Simulation summary

Mo(110) on TiSi(210) (FeB structure)
functional: r²SCAN+rVV10
interfacial spacing d: 1.87 Å

InBi contact on AlSb(001)
functional: r2SCAN
energy per unit interface area: 0.30 J/m2

GaN–a-Ge₀.₆Al₀.₄O₁.₈ interface
functional: r²SCAN with hybrid band edges
remark: a learned potential made the glass; this method failed a lab check: barrier for electrons
conduction-band offset ΔEc (Ge₀.₆Al₀.₄O₁.₈ minus GaN): 1.449 eV

P6/mmm SrAg₅(112̄1)/I4/mcm Ba₃SiO₅(110) interface
functional: r²SCAN+rVV10 with HSE06 band edges
remark: this method failed a lab check: a barrier's change between two metals on one substrate
ΦBn: 2.37 eV
ΦBp: 2.57 eV

P6₃/mmc V₂GaC(101̄0)/F4̄3m ScNiSb(110) interface
functional: r²SCAN+rVV10 with HSE06 band edges
remark: this method failed a lab check: a barrier's change between two metals on one substrate
ΦBn: 0.26 eV
ΦBp: 0.10 eV

C2/m HgCdO₂(100) covered by R3̄m MgCN₂(011̄2)
functional: r²SCAN+rVV10
ideal work of separation (W_sep): 0.75 J/m2
shortest interfacial contact distance: 2.08 Å
interface dipole (ID): 0.08 eV

NbRuTe₄ (2L)
functional: r²SCAN+rVV10
normal stiffness: 52.0 GPa/nm
shear stiffness: 23.2 GPa/nm
van der Waals gap (nucleus to nucleus): 2.630 Å

F-43m ZnTe(110) on I-42d CuGaTe2(110)
functional: r²SCAN+rVV10 with HSE06 band edges
valence band step from CuGaTe₂ to ZnTe: -0.41 eV

Cu as an interstitial at the interface of C54-TiSi2(111) on Si(001), 1.12×10¹⁴ per cm²
functional: r2SCAN
remark: another sort of site lies lower; an idealized interface; this method failed its lab check
relative energy of an interstitial in bulk silicon (main interface site as zero): 1.68 eV
interfacial interstitial energy relative to the main interface site: 0.00 eV
relative energy when substituting for Si in the first Si atomic layer (main interface site = 0): -0.36 eV
substitutional impurity energy on the Ti site in the second atomic layer of C54-TiSi₂, relative to the main interface site: -0.47 eV
site energy of the impurity at a bulk Si lattice site in C54-phase TiSi₂ with respect to the main interface site: 1.37 eV
energy of the impurity on an interstitial site within the C54-phase TiSi₂ interior, measured from the main interface site: 1.71 eV

MoIr on H-terminated diamond(111)
functional: r²SCAN with HSE06 band edges
remark: this method failed its lab check
ΦBn: 4.50 eV
ΦBp: 0.80 eV

P4/nmm CaHBr(001) covered by Fd3̄m SrPd₂(100)
functional: r²SCAN+rVV10
remark: this method failed a lab check: work of separation
ideal work of separation (W_sep): 0.49 J/m2

P6₃mc CdS(0001)A covered by Fm3̄m Na₂Se(111)
functional: r²SCAN+rVV10
ideal work of separation (W_sep): 0.71 J/m2
shortest interfacial contact distance: 2.77 Å
interface dipole (ID): -1.95 eV

F4̄3m YPtSb(110) covered by Fm3̄m PtIn₂(110)
functional: r²SCAN+rVV10
shortest interfacial contact distance: 2.74 Å
interface dipole (ID): 0.71 eV

Fd-3m Mg2GeO4(111) on P63/mmc InGaO3(0001)
functional: r²SCAN+rVV10
ideal work of separation (W_sep): 2.66 J/m2
shortest interfacial contact distance: 1.81 Å
interface dipole (ID): 2.58 eV

P42/mnm MgTa2O6(101) on Cmcm DyCl3(010)
functional: r²SCAN+rVV10
ideal work of separation (W_sep): 0.26 J/m2
shortest interfacial contact distance: 2.55 Å
interface dipole (ID): 0.39 eV

VZn₃ contact on O-terminated diamond(111)
functional: r²SCAN with HSE06 band edges
remark: this method failed its lab check
ΦBn: 3.84 eV
ΦBp: 1.46 eV

R3̄m BaTiF₆(112̄0) covered by Im3̄m Li(100)
functional: r²SCAN+rVV10
remark: this method failed a lab check: work of separation
ideal work of separation (W_sep): 1.07 J/m2

R3̄ Y₆WO₁₂(112̄0) covered by P6₃/mmc Nb₂AlC(0001)
functional: r²SCAN+rVV10
shortest interfacial contact distance: 2.12 Å
interface dipole (ID): 3.83 eV

Cc Cu₂SiS₃(010) covered by P4₂/nmc HfO₂(100)
functional: r²SCAN+rVV10
ideal work of separation (W_sep): 1.82 J/m2
shortest interfacial contact distance: 1.62 Å
interface dipole (ID): -2.38 eV

Pnma SrV₂O₆(100)/R3̄m SnSb₂Te₄(0001)
functional: r²SCAN+rVV10 with HSE06 band edges
valence band step from SnSb₂Te₄ to SrV₂O₆: -3.79 eV
conduction band step from SnSb₂Te₄ to SrV₂O₆: 0.20 eV

P31c Si₃N₄(101̄0) covered by P6/mmm NbB₂(0001)
functional: r²SCAN+rVV10
remark: this method failed a lab check: work of separation
ideal work of separation (W_sep): 3.76 J/m2

P6₃/mcm Sc₅Ge₃(101̄0) covered by Pm3̄m TiIr₃(100)
functional: r²SCAN+rVV10
ideal work of separation (W_sep): 5.03 J/m2
shortest interfacial contact distance: 2.42 Å
contact potential across the interface: 0.58 eV

Pm-3n Mo3Ge(100) on Fm-3m NbN(100)
functional: r²SCAN+rVV10
ideal work of separation (W_sep): 2.95 J/m2
shortest interfacial contact distance: 2.15 Å
contact potential across the interface: 1.07 eV

Fm3̄m KBr(110) covered by F4̄3m SiC(110)
functional: r²SCAN+rVV10
ideal work of separation (W_sep): 0.55 J/m2
shortest interfacial contact distance: 2.46 Å
interface dipole (ID): 2.45 eV

4H-SiC–a-La₀.₆Mg₀.₄O₁.₃ interface
functional: r²SCAN with hybrid band edges
remark: a learned potential made the glass
valence-band offset ΔEv (barrier for holes from 4H-SiC into La₀.₆Mg₀.₄O₁.₃): 2.059 eV

I4̄2m Cu₂HgGeS₄(001) covered by Pm3̄m ScF₃(100)
functional: r²SCAN+rVV10
ideal work of separation (W_sep): 0.39 J/m2
shortest interfacial contact distance: 2.29 Å
interface dipole (ID): 0.33 eV

Fd3̄m La₂Hf₂O₇(110) covered by Pm3̄m CsPbCl₃(110)
functional: r²SCAN+rVV10
ideal work of separation (W_sep): 0.52 J/m2
shortest interfacial contact distance: 2.28 Å
interface dipole (ID): 0.96 eV

Ni₃Si contact on Si(100), with Y segregated at the interface
functional: r²SCAN with HSE06 band edges
remark: this method failed its lab check
ΦBn: 0.25 eV
ΦBp: 0.87 eV

β-Al₀.₂₅In₀.₂₅Ga₁.₅O₃/β-Al₁.₂₅In₀.₂₅Ga₀.₅O₃ heterojunction on a (001) β-Ga₂O₃ substrate
functional: a dielectric-dependent hybrid with spin–orbit coupling
remark: this method failed a lab check: barrier for holes
valence band step from β-Al₁.₂₅In₀.₂₅Ga₀.₅O₃ to β-Al₀.₂₅In₀.₂₅Ga₁.₅O₃: 0.230 eV

Fm3̄m ThO₂(111) covered by Pnma NiGe(101)
functional: r²SCAN+rVV10
remark: this method failed a lab check: work of separation
ideal work of separation (W_sep): 0.99 J/m2

Fm-3m BaF2(111) on I4/mmm WSi2(110)
functional: r²SCAN+rVV10
remark: this method missed its lab check
out-of-plane static dielectric constant of the film material (bulk value): 7.33
surface-normal component of the film material's bulk electronic dielectric tensor: 2.30

Rh2Sn on GaP(001)
functional: r²SCAN with HSE06 band edges
remark: this method failed its lab check
ΦBn: 1.31 eV
ΦBp: 0.93 eV